First-principles data

When Mg5CuO6 [C2/m] (calculated at 300 K) is calculated with DFT (r2SCAN), the frequency below which heat is carried (50%) is 95 cm-1 and the frequency below which heat is carried (90%) is 327 cm-1.

We ran r2SCAN+rVV10 on Sr3SbN [P63/mmc] (calculated at 600 K) and found that its frequency below which heat is carried (50%) is 58 cm-1 and its frequency below which heat is carried (90%) is 340 cm-1.

When PtZnCuO4 [Imma] (calculated at 600 K) is calculated with DFT (r2SCAN), the frequency below which heat is carried (50%) is 60 cm-1 and the frequency below which heat is carried (90%) is 155 cm-1.

When Ba3Sn2S7 [P21/c] (at 300 K) is calculated with r2SCAN+rVV10, the frequency below which heat is carried (50%) is 23 cm-1 and the frequency below which heat is carried (90%) is 82 cm-1.

We ran DFT (r2SCAN) on AgSb5O13 [Cmcm] (calculated at 300 K) and found that its frequency below which heat is carried (50%) is 102 cm-1 and its frequency below which heat is carried (90%) is 267 cm-1.

When CeHf3O8 [P-1] (at 300 K) is calculated with DFT (r2SCAN), the frequency below which heat is carried (50%) is 60 cm-1 and the frequency below which heat is carried (90%) is 301 cm-1.

We ran r2SCAN+rVV10 on IrSe2F [R3m] (calculated at 300 K) and found that its frequency below which heat is carried (50%) is 46 cm-1 and its frequency below which heat is carried (90%) is 131 cm-1.

We ran r2SCAN+U on RhFeF6 [R-3] (calculated at 600 K) and found that its frequency below which heat is carried (50%) is 73 cm-1 and its frequency below which heat is carried (90%) is 192 cm-1.

When KSi2N3 [Cmc21] (calculated at 300 K) is calculated with DFT (r2SCAN), the frequency below which heat is carried (50%) is 112 cm-1 and the frequency below which heat is carried (90%) is 343 cm-1.

When benitoite (TiBaSi3O9) (calculated at 600 K) is calculated with DFT (r2SCAN), the frequency below which heat is carried (50%) is 86 cm-1 and the frequency below which heat is carried (90%) is 397 cm-1.

When Na3CoC2O6Cl [Fd-3] (calculated at 300 K) is calculated with r2SCAN+U, the frequency below which heat is carried (50%) is 48 cm-1 and the frequency below which heat is carried (90%) is 136 cm-1.

When WPO4F [C2/c] (calculated at 600 K) is calculated with r2SCAN+U, the frequency below which heat is carried (50%) is 61 cm-1 and the frequency below which heat is carried (90%) is 306 cm-1.